Computed values

Compound & Symmetry & Case & Theory & Cell volume per atom [Å^3/atom] \\
\hline
trigonal Mg$_{2}$KSb$_{2}$ & P$\bar{3}$m1, trigonal & spin-paired calculation & DFT-r2SCAN & 32.9 \\